Task: estimate the r2SCAN+rVV10//rev-vdW-DF2 result for the reaction Ru(C6H6)(chd)* → Ru(cyclo[CCHCHCHCHCH])(chd)* + H* on Ru(0001) precovered with 3.8 CO per nm² (1.59 nm² cell, chd: 1,3-cyclohexadiene) (remark: the same calculation in rev-vdW-DF2 missed its lab check on clean surfaces' barriers; the clean surface's cell may differ in width).
Answer: change in apparent activation energy relative to the clean surface, both measured from the gas phase 0.01 eV

Task: estimate the RPBE//rev-vdW-DF2 result for the reaction AlH3(N(CH3)3)* → AlH3* + N(CH3)3* on Mo(110) precovered with 10.7 F per nm² (in-plane cell area 1.12 nm²) (remark: the layer has a lower arrangement that the search missed; the barrier may be too high, as the path starts above the reactants' lowest state; the layer rearranges into a higher form than its reference, and a lower one may exist; the clean surface was searched harder than the layer; only an estimate, as no saddle converged).
Answer: change in apparent activation energy relative to the clean surface, both measured from the gas phase 0.70 eV